First-principles data

C₂₆H₁₄Cl₂N₂O₄ (P1̄) was studied in r²SCAN+rVV10, where its electron effective mass at 19° from c* equals 0.62 m0 and its electron mass 15° off the [111̄] direction equals 5.4 m0.
Y₂MoO₆ (I4₁/acd) was studied in r²SCAN, where its m_e* in the ab plane equals 3.1 m0 and its electron effective mass along c equals 46 m0.